[r²SCAN+rVV10] α-cristobalite SiO2(101) with 4.9 single silanols per nm², etch step (*O)3HfF + HCl(g) → (*O)2HfClF···*OH (HCl adding across the Hf-O back bond; Hf in place of the reacting Si atom), 1.63 nm² cell: transition-state ZPVE relative to that of the separated reactants = 0.02 eV, vibrational zero-point correction to the product energy with respect to the infinitely separated reactants = 0.15 eV
[r²SCAN+rVV10] glassy ZrO₂, reaction Zr-O + H2O → Zr-OH + H-O of one molecule with one Zr-O bond, attack on Zr bonded to 7 O, cleaving one typical 2.02 Å bond to O that links 3 Zr, at 107° and 145° to that bond (remark: a learned potential made the glass; other bonds change too; rough, as the saddle's unstable mode wasn't resolved; the attacked bond doesn't fully break): ZPE correction to the barrier measured from the separated reactants (free gas and empty glass) = 0.10 eV
[r²SCAN+rVV10] Si₃₆N₂₂C₂₈H₅₄ model of a-SiCN:H at 39 at% H, reaction Si-H + HBr → Si-Br + H2 of one molecule with one Si-H bond, for a single site chosen for its low-energy product, bond length 1.49 Å, the Si under attack bound to 1 H and 3 N and the departing H to 1 Si (remark: the glass is a bond-switching model; other bonds change too): ZPE correction to the barrier measured from the separated reactants (free gas and empty glass) = 0.01 eV
[r²SCAN+rVV10] phosphosilicate glass with one P to eight Si (modelled as Si32P4O74), reaction P-O + H2O → P-OH + H-O of one molecule with one P-O bond, at one 1.56 Å bond picked for a low transition state, with the attacked P bonded to 4 O, and the leaving O to 1 P and 1 Si at an angle of 153° to the bond (remark: the glass is a bond-switching model; other bonds change too; the highest of 2 saddles; the H passes by way of another atom; rough, as the saddle's unstable mode wasn't resolved; a higher saddle may lie on the way): ZPE correction to the barrier measured from the separated reactants (free gas and empty glass) = 0.08 eV
[r²SCAN+rVV10] mono-Cl-terminated Si(100)-(2×1) (one Cl bonded to each dimer atom), etch step (*Si)GeCl3 + Cl(g) → *Si• + GeCl4(g) (Cl• breaking the last Ge-Si back bond, from the Ge side; once the site has reacted with 2 Cl2; Ge in place of the reacting Si atom), 1.18 nm² slab cell (remark: includes the strain of a crowded layer; without the halogen atom's spin-orbit coupling): difference in zero-point vibrational energy between the transition state and the separated reactants = 0.00 eV, ZPE correction to the adsorption energy before reaction = 0.01 eV, zero-point contribution to the reaction energy with reactants and products both at infinite separation = 0.02 eV
[r²SCAN+rVV10] AlN(0001), with NH2 on three in four of the top Al atoms and NH3 on the rest, reaction N-H* + MoCp2H2 → N-MoH2(C5H5)* + CpH (MoCp2H2 = bis(cyclopentadienyl)dihydridomolybdenum), 1.00 nm² cell (remark: the polar slab has an unscreened field): zero-point correction to the activation energy measured from the separated reactants = -0.05 eV